[HSE] tetragonal Y2SiWO8 [I-4]: calculated E_gap = 4.42 eV
[HSE] tetragonal IrRhNi4Al6 [I4mm]: calculated E_gap = 0.00 eV
[HSE] Sr2Mn4SnSi3 [Amm2]: calculated E_gap = 0.00 eV
[ωB97X] cubic TiRuAl2 [F-43m], (111) plane strained biaxially by +0.75%: calculated E_gap = 4.50 eV
[DD-r2SCANH] monoclinic CCl3F3Ge [C2/m], uniaxial [100] strain of +2%: calculated E_gap = 9.34 eV
[DD-PBE0] rhombohedral CsBrF6 [R-3m], uniaxial [0001] strain of +1.5%: calculated E_gap = 7.71 eV
[MS0] monoclinic Ga2As2Se3Te3 [P2/m]: calculated E_gap = 0.00 eV
[RS-DDH] orthorhombic Ag2CuF4 [Cmce]: calculated E_gap = 3.41 eV